Within DD-RSH-CAM, O vacancy in Au2O(SeO3)2 (Pba2) (site 2a at 0 0 0.69) is found to have an ε(0/-) − E_v of 2.82 eV, an E_c − ε(0/-) of 1.34 eV, an ε(-/2-) − E_v of 3.97 eV and an E_c − ε(-/2-) of 0.19 eV. Within HSE06, S vacancy in Ag2CdSnS4 (I-42m) is found to have an ε(2+/0) − E_v of 0.34 eV and an E_c − ε(2+/0) of 0.97 eV.